Simulation summary

crystal; symmetry; system; theory; result
Zr₃VTe₈; R-3m, No. 166; ultrathin sheet, 1 layer; HISS; "density of states within about 0.2 eV of the Fermi level 0.159 states/eV per atom; spin polarisation near the Fermi level 16.46 %; largest spin moment on one atom 2.095 μB"
ZrTiPd2; -; (110) film, about 13 Å thick (on the ordered crystal's own axes), with Pt for the outermost Pd; GGA-PBEsol; density of states within about 0.2 eV of the Fermi level 0.986 states/eV per atom